Computed values

| Compound | Functional | Breaking B-Cl bond distance at the TS [Å] | Imaginary frequency of the transition state (magnitude, rigid slab) [1/cm] | Bader charge on the adsorbate in the transition state (net) [e] | ΔE_ZPE‡ for the forward reaction [eV] |
|---|---|---|---|---|---|
| bond scission of adsorbed BCl₃ that gives BCl₂* and Cl* on ruthenium (0001) | rev-vdW-DF2 | 2.13 | 164 | -0.57 | -0.02 |